Compound	Symmetry	Theory	Intrinsic resistivity at 300 K [uOhm cm]
Ti2CN	R-3m, rhombohedral	DFT (PBEsol)	12